Cu at the Σ5 (210)[001] symmetric tilt grain boundary in fcc Ir, substituted for Ir, areal solute concentration 3.03 atoms/nm²
functional: DFT-r2SCAN
shortest Cu-Ir distance: 2.59 Å
Bader charge of the Cu solute: 0.38 e
expansion normal to the boundary, relative to the clean one: -0.06 Å